Crystal, Space group, Case, Functional, Remark, Result
3C-SiC, F-43m, "Fe on Si's site, 3C polytype, charge 0, spin 2, about C3v symmetry, nucleus: C with 3 Si at 1.88 to 1.90 Å and 1 Fe at 1.99 Å, 1.99 Å from the atom with the most spin", r²SCAN on HSE06 geometries, may be spin-contaminated, local spin population from Voronoi analysis -0.098 electrons
cubic GaP, -, "O–Mg complex (O_P–Mg_Ga), charge -1, spin 1/2, about Cs symmetry, nucleus: P with 4 Ga at 2.36 to 2.38 Å, 2.38 Å from the atom with the most spin", DD-PBE0 on HSE06 geometries, -, local spin population from Voronoi analysis 0.045 electrons
diamond cubic Si, Fd-3m, "interstitial Re (Re_i), charge 0, spin 1/2, about D2 symmetry, nucleus: Si with 4 Si at 2.35 to 2.39 Å and 1 Re at 2.72 Å, 2.72 Å from the atom with the most spin, mean of 2 alike, the higher in axial coupling's size of 2 such", PBEsol on HSE06 geometries, not a gapped ground state in this method, local spin population from Voronoi analysis 0.013 electrons
ferroelectric orthorhombic HfO2, -, "Mg–Mg complex (Mg_Hf–Mg_Hf), charge -1, spin 1/2, about C1 symmetry, nucleus: Hf with 7 O at 2.04 to 2.50 Å, 3.25 Å from the atom with the most spin", PBEsol on HSE06 geometries, this charge is never the stable one; the electron may be partly the host's own, local spin population from Voronoi analysis 0.005 electrons
tetragonal SrTiO3, I4/mcm, "Tc on Ti's site, charge 0, spin 3/2, about C1 symmetry, nucleus: Ti with 6 O at 1.88 to 2.05 Å, 3.9 Å from the atom with the most spin, mean of 3 alike", r²SCAN on HSE06 geometries, some of the distortion may be the host's own, local spin population from Voronoi analysis 0.030 electrons
wurtzite GaN, -, "P–As complex (P_N–As_N), charge +1, spin 1/2, about C1 symmetry, nucleus: Ga with 2 N at 1.87 Å, 1 P at 2.23 Å and 1 As at 2.30 Å, 2.3 Å from the atom with the most spin", PBEsol on HSE06 geometries, -, local spin population from Voronoi analysis 0.051 electrons
zinc blende InP, F-43m, "vacancy–Si complex (V_In–Si_In), charge -1, spin 1/2, about C1 symmetry, nucleus: In with 4 P at 2.55 to 2.57 Å, 2.56 Å from the atom with the most spin", HSE, -, local spin population from Voronoi analysis 0.004 electrons; integrated s spin density inside the atomic PAW sphere -0.004 electrons; p-orbital spin population in the atom's PAW sphere -0.005 electrons; atomic d spin population ρ_d (PAW sphere) 0.009 electrons
beta-Si3N4, -, "Y atom occupying a Si lattice site (Y_Si), charge -2, spin 1/2, about Cs symmetry, nucleus: Si with 4 N at 1.72 to 1.73 Å, 7.54 Å from the atom with the most spin", DD-PBE0 on HSE06 geometries, this charge is never the stable one, local spin population from Voronoi analysis 0.003 electrons
HfZrO4, Pc, "Y atom occupying a Zr lattice site (Y_Zr), polar orthorhombic phase, Hf and Zr in alternate (001) planes, charge 0, spin 1/2, about C1 symmetry, nucleus: Hf with 7 O at 2.09 to 2.24 Å, 2.11 Å from the atom with the most spin", DD-PBE0 on HSE06 geometries, "a lower, rearranged state exists", local spin population from Voronoi analysis -0.010 electrons
monoclinic ZrO2, P21/c, "La–F complex (La_Zr–F_O), charge +1, spin 1/2, on the O site with 3 Zr at a mean 2.09 Å, about C1 symmetry, nucleus: La with 6 O at 2.29 to 2.44 Å and 1 F at 2.32 Å, part of the defect, 2.36 Å from the atom with the most spin", r²SCAN on HSE06 geometries, "a lower, rearranged state exists", local spin population from Voronoi analysis 0.025 electrons
alpha-Al2O3, R-3c, "C on Al's site next to Si on Al's site, charge -1, spin 1/2, about C1 symmetry, nucleus: Si with 3 O at 1.61 to 1.63 Å and 1 C at 1.79 Å, part of the defect, 1.79 Å from the atom with the most spin", HSE, -, local spin population from Voronoi analysis 0.005 electrons; integrated s spin density inside the atomic PAW sphere -0.001 electrons; atomic d spin population ρ_d (PAW sphere) 0.004 electrons
hexagonal La2O3, P-3m1, "N on O's site next to interstitial H, charge +1, spin 1/2, on the O site with 6 La at a mean 2.73 Å, about C1 symmetry, nucleus: La with 6 O at 2.28 to 2.69 Å, 1 H at 2.52 Å and 1 N at 2.91 Å, 2.91 Å from the atom with the most spin", HSE, this charge is never the stable one, local spin population from Voronoi analysis 0.005 electrons; p-orbital spin population in the atom's PAW sphere 0.004 electrons; atomic d spin population ρ_d (PAW sphere) -0.001 electrons; f component of the site's PAW-sphere spin magnetisation 0.001 electrons